| compound | case | theory | remark | result |
|---|---|---|---|---|
| Ga-Zn-O in the amorphous phase (Ga:Zn at. ratio 1:2) | Zn atom (neighbours O at 1.87 and 1.88 Å; nearest metal Zn at 2.59 Å; 2.51 Å from the defect) at an O vacancy holding one H (charge 0; as H on metal; the missing O was bonded to 1 Ga and 3 Zn; nearest metals Ga at 2.0 Å, Zn at 2.0 Å, Zn at 2.5 Å, Zn at 2.5 Å and Zn at 2.8 Å) | HSE06 on r2SCAN geometries | a learned potential made the glass; this form is never the stable one in HSE06 | s-projected atomic spin population (PAW sphere) 0.072 electrons; p component of the local spin magnetization in the PAW sphere 0.062 electrons; d contribution to the atomic spin moment inside the PAW sphere 0.015 electrons |
| amorphous In-Ga oxide (In:Ga = 1:1) | O atom (neighbours Ga at 1.84 Å (which has 4 O), Ga at 1.84 Å (3 O), Ga at 2.06 Å (6 O); 3.72 Å from the defect) at an O vacancy holding one H (charge 0; as H on metal; the missing O was bonded to 1 In and 2 Ga; nearest metals Ga at 2.0 Å, Ga at 2.3 Å, In at 2.4 Å, In at 2.7 Å and In at 3.5 Å) | HSE06 on r2SCAN geometries | a learned potential made the glass; this form is never the stable one in HSE06 | s-projected atomic spin population (PAW sphere) 0.005 electrons; p component of the local spin magnetization in the PAW sphere 0.074 electrons |
| Ga-Zn-O in the amorphous phase (Ga:Zn at. ratio 1:5) | Zn atom (neighbours O at 1.91, 1.92 and 1.98 Å; nearest metal Zn at 2.60 Å; 1.93 Å from the defect) at an O vacancy holding one H (charge 0; as H on metal; the missing O was bonded to 4 Zn; nearest metals Zn at 1.9 Å, Zn at 1.9 Å, Zn at 2.2 Å, Zn at 2.7 Å and Zn at 2.9 Å) | r2SCAN meta-GGA | a learned potential made the glass; it may ionize in a larger cell; this form is never the stable one in HSE06 | s-projected atomic spin population (PAW sphere) 0.048 electrons; p component of the local spin magnetization in the PAW sphere 0.045 electrons; d contribution to the atomic spin moment inside the PAW sphere 0.013 electrons |
| amorphous In-Ga-Zn-O (In:Ga:Zn = 3:1:1) | O atom (neighbours In at 2.15 Å (which has 6 O), In at 2.15 Å (5 O), In at 2.21 Å (6 O), In at 2.38 Å (4 O); 3.65 Å from the defect) at an O vacancy holding one H (charge 0; as H on metal; the missing O was bonded to 2 In and 2 Zn; nearest metals Zn at 1.9 Å, In at 2.3 Å, In at 2.3 Å, Zn at 2.5 Å and Zn at 3.1 Å) | HSE06 on r2SCAN geometries | a learned potential made the glass; it may ionize in a larger cell; this form is never the stable one in HSE06 | s-projected atomic spin population (PAW sphere) 0.006 electrons; p component of the local spin magnetization in the PAW sphere 0.026 electrons |
| Ga-Zn-O in the amorphous phase (Ga:Zn at. ratio 5:1) | Ga atom (neighbours O at 1.80, 1.81 and 1.86 Å; nearest metal Ga at 2.62 Å; 1.92 Å from the defect) with the most spin in its sphere at an O vacancy holding one H (charge 0; as H on metal; the missing O was bonded to 2 Ga and 1 Zn; nearest metals Ga at 1.6 Å, Ga at 1.9 Å, Zn at 2.3 Å, Ga at 3.0 Å and Ga at 3.3 Å) | r2SCAN meta-GGA | a learned potential made the glass; this form is never the stable one in HSE06 | s-projected atomic spin population (PAW sphere) 0.072 electrons; p component of the local spin magnetization in the PAW sphere 0.099 electrons; d contribution to the atomic spin moment inside the PAW sphere 0.013 electrons |
| a-InGaZnO$_4$ (low density, 5.53 g/cc) | In atom (neighbours O at 2.08, 2.09, 2.17, 2.18 and 2.23 Å; nearest metal Ga at 2.96 Å; 4.73 Å from the defect) at an O vacancy with one H 3.2 Å away (charge 0; as H on metal; the missing O was bonded to 3 In and 1 Ga; the metals nearest to the vacant site are In at 1.9 Å, Zn at 2.1 Å, In at 2.3 Å, Ga at 3.0 Å and Ga at 3.5 Å) | LAK on r2SCAN geometries | a learned potential made the glass; this form is never the stable one in HSE06 | s-projected atomic spin population (PAW sphere) 0.004 electrons; p component of the local spin magnetization in the PAW sphere 0.001 electrons; d contribution to the atomic spin moment inside the PAW sphere 0.000 electrons |
| In-Ga-O in the amorphous phase (In:Ga at. ratio 1:5) | O atom (neighbours Ga at 1.86 Å (which has 4 O), Ga at 1.98 Å (5 O), In at 2.17 Å (6 O); 2.86 Å from the defect) at an O vacancy with one H 3.0 Å away (charge 0; as H on metal; the missing O was bonded to 3 Ga; the metals nearest to the vacant site are Ga at 1.6 Å, Ga at 1.8 Å, Ga at 2.2 Å, Ga at 3.5 Å and Ga at 3.5 Å) | r2SCAN meta-GGA | a learned potential made the glass; this form is never the stable one in HSE06 | s-projected atomic spin population (PAW sphere) 0.007 electrons; p component of the local spin magnetization in the PAW sphere 0.096 electrons |
| amorphous In-Ga-Zn-O (In:Ga:Zn = 2:3:1) | Zn atom (neighbours O at 1.97, 2.01, 2.02 and 2.24 Å; nearest metal Ga at 2.97 Å; 2.05 Å from the defect) at an O vacancy holding one H (charge 0; as H on metal; the missing O was bonded to 1 In, 2 Ga and 1 Zn; nearest metals Ga at 1.9 Å, Zn at 2.1 Å, Ga at 2.5 Å, In at 2.7 Å and Ga at 3.3 Å) | HSE06 on r2SCAN geometries | a learned potential made the glass; it may ionize in a larger cell; this form is never the stable one in HSE06 | s-projected atomic spin population (PAW sphere) 0.037 electrons; p component of the local spin magnetization in the PAW sphere 0.026 electrons; d contribution to the atomic spin moment inside the PAW sphere 0.006 electrons |
| amorphous In-Ga-Zn-O (In:Ga:Zn = 1:3:6) | Zn atom (neighbours O at 1.90 and 1.91 Å; H at 1.63 Å; nearest metal Ga at 2.69 Å; 1.55 Å from the defect) at an O vacancy holding one H (charge 0; as H on metal; the missing O was bonded to 1 Ga and 3 Zn; nearest metals Zn at 1.6 Å, Ga at 1.8 Å, Zn at 2.2 Å, Zn at 2.7 Å and Zn at 3.5 Å) | r2SCAN meta-GGA | a learned potential made the glass; this form is never the stable one in HSE06 | s-projected atomic spin population (PAW sphere) 0.022 electrons; p component of the local spin magnetization in the PAW sphere 0.056 electrons; d contribution to the atomic spin moment inside the PAW sphere 0.019 electrons |
| amorphous In-Ga oxide (In:Ga = 3:1) | O atom (neighbours In at 2.08 Å (which has 4 O), In at 2.09 Å (4 O), In at 2.18 Å (6 O); 2.89 Å from the defect) at an O vacancy with one H 3.4 Å away (charge 0; as H on metal; the missing O was bonded to 2 In and 1 Ga; the metals nearest to the vacant site are In at 2.0 Å, In at 2.1 Å, In at 3.4 Å, In at 3.5 Å and In at 3.7 Å) | HSE06 on r2SCAN geometries | a learned potential made the glass; this form is never the stable one in HSE06 | s-projected atomic spin population (PAW sphere) 0.012 electrons; p component of the local spin magnetization in the PAW sphere 0.132 electrons |
| amorphous Ga$_2$O$_3$ | Ga atom (neighbours O at 1.81, 1.90, 1.92 and 2.03 Å; nearest metal Ga at 2.84 Å; 2.18 Å from the defect) at an O vacancy with one H 2.1 Å away (charge 0; as H on metal; the missing O was bonded to 2 Ga; the metals nearest to the vacant site are Ga at 1.2 Å, Ga at 2.2 Å, Ga at 3.2 Å, Ga at 3.5 Å and Ga at 3.5 Å) | r2SCAN meta-GGA | a learned potential made the glass; this form is never the stable one in HSE06 | s-projected atomic spin population (PAW sphere) 0.011 electrons; p component of the local spin magnetization in the PAW sphere 0.016 electrons; d contribution to the atomic spin moment inside the PAW sphere 0.008 electrons |
| In-Ga-O in the amorphous phase (In:Ga at. ratio 1:2) | O atom (neighbours Ga at 1.82 Å (which has 5 O), Ga at 1.90 Å (5 O), In at 2.14 Å (4 O); 3.18 Å from the defect) at an O vacancy holding one H (charge 0; as H on metal; the missing O was bonded to 1 In and 3 Ga; nearest metals Ga at 1.4 Å, Ga at 2.2 Å, In at 2.3 Å, Ga at 2.7 Å and Ga at 3.3 Å) | LAK on r2SCAN geometries | a learned potential made the glass; it may ionize in a larger cell; this form is never the stable one in HSE06 | s-projected atomic spin population (PAW sphere) 0.010 electrons; p component of the local spin magnetization in the PAW sphere 0.057 electrons |